| Crystal | Space group | Case | Functional | Remark | Result | measured |
|---|---|---|---|---|---|---|
| hexagonal Al1 C1 Sc1 V1 | No. 187 | -1% uniaxial strain along [11-20] | PET-OMat-S (machine-learned potential) | - | strain energy 0.827 meV per atom; uniaxial stress (tension positive) -1.813 GPa | - |
| In6As5Sb | P3m1 | -4.5% biaxial strain in the (11-20) plane | PBEsol | - | strain energy 37.48 meV per atom; average in-plane stress (σxx + σyy)/2 (tensile > 0) -4.631 GPa | - |
| cubic Laves phase CaAl2 | - | - | CHGNet 0.3.0 (machine-learned potential) | - | softest optical mode frequency at q = 0 (negative if unstable) 107.5 cm⁻¹ | - |
| hexagonal stannous sulfide | No. 187 | - | PBEsol | - | volumetric mass density 5.376 g/cm3; mean distance to the closest neighbouring atom 2.881 Å; a-axis lattice constant 3.784 Å; cell parameter along the c axis 3.754 Å; ⟨d⟩ from the Sn site to its 6 NNs 2.881 Å | SnS (orthorhombic, Pnma): density = 5.2 g/cm³ |
| γ-trisilicon tetranitride | No. 227 | at 1.5 GPa | HSE06@PBE | - | calculated minimum direct energy gap 4.708 eV | Si3N4 (c (cubic), Fd-3m) at ambient pressure: band gap = 4.8 eV |
| InAu3Se2 | Pmma | - | r2SCAN+D3(BJ) | doubtful: the average over energy may be far from the value at the Fermi level itself, and can even change the other way | electronic DOS in a window of about ±0.4 eV centered on the Fermi energy 0.244 states/eV per atom | - |
| tetragonal ordered CuIn0.5Al0.5Te2 | No. 82 | - | SevenNet-l3i5 (machine-learned potential) | - | V/N 30 Å3/atom | - |
| cubic Br6 K2 Sc1 Tl1 | No. 225 | at 2 GPa | PBEsol | - | calculated band gap Eg 2.3 eV | - |
| cubic ordered Al0.75Ga0.25N | No. 221 | +1.5% biaxial strain in the (001) plane | PBEsol | - | V/N 9 Å3/atom | - |
| tetragonal Co2 Cu1 Fe1 | No. 123 | on the lattice of FeCo2Pd | r2SCAN | - | electronic DOS in a window of about ±0.2 eV centered on the Fermi energy 0.518 states/eV per atom; Fermi-surface average of vF 4.532 10⁵ m/s; near-EF spin polarization -55.00 %; largest atomic spin magnetic moment 3.010 μB | - |
| cubic Co1 Ga2 Ru1 | No. 225 | - | PBEsol | doubtful | electronic DOS in a window of about ±0.2 eV centered on the Fermi energy 0.408 states/eV per atom | - |
| hexagonal Al1 Sn1 Sr1 | No. 194 | - | PBEsol | - | calculated band gap Eg 0.0 eV | - |